Computed values

Bi2AsS2 in C2/m, #12 / LAK / heat of formation: -0.3 eV atom⁻¹
YSe2 in P42/mnm / MACE-MPA-0 (machine-learned potential) / heat of formation: -1.3 eV atom⁻¹
TiMoS2Te2 in P-6m2, #187 / rev-vdW-DF2 / heat of formation: -0.7 eV atom⁻¹
PbS2 in Fm-3m / GGA-PBEsol / heat of formation: 0.3 eV atom⁻¹
Cs3AsS4 in I-43m, #217 / PET-MAD-S 1.6 (machine-learned potential) / heat of formation: -1.0 eV atom⁻¹
PdGe2 in Cmce / GGA-PBEsol / heat of formation: -0.3 eV atom⁻¹
2H-MoSSe in P6_3mc, #186 / r2SCAN+rVV10 / heat of formation: -0.6 eV atom⁻¹
Nb2BiN6 in C2/m, #12 / MACE-MPA-0 (machine-learned potential) (remark: doubtful: it relaxed to a cell whose proportions differ from the given one's by over 8%) / heat of formation: 0.4 eV atom⁻¹
BaCuIn in C2/m, #12 / r²SCAN / heat of formation: -0.3 eV atom⁻¹
Ti2SnP in P6_3/mmc, #194 / GGA-PBEsol / heat of formation: -0.9 eV atom⁻¹
GaSb4P2As3 in R3m, #160 / vdW-DF2 (remark: doubtful: it includes the strain energy of another functional's geometry) / heat of formation: 0.2 eV atom⁻¹
PbLiSeF in P4/nmm, #129 / HSE / heat of formation: -1.5 eV atom⁻¹